Calculated properties

Q: What does r2SCAN+rVV10 give for HfF4 adsorbed on amorphous SiO2 with 4.1 Si-CH3 per nm² (coverage 0.69 per nm², intact) (remark: one small patch, and a learned potential made the glass)?
A: The shortest bond from adsorbate Hf to surface O is 2.40 Å and the largest change in Hf-F bond length on adsorption is 0.058 Å.